compound, space group, method, "Ep,mid/Ep,max of the three principal plasma energies", "total solar absorptance of a smooth, flat surface [%]", visible light transmittance of a film 10 nm thick [%], plasmonic figure of merit −ε′/ε″ at 633 nm, reflectivity at 633 nm [%], absolute reflectance anisotropy between polarizations at 633 nm [points]
Ba9In4, "I4/m, tetragonal", DFT-r2SCAN, 1, 50, 39, 0.10, 47, 9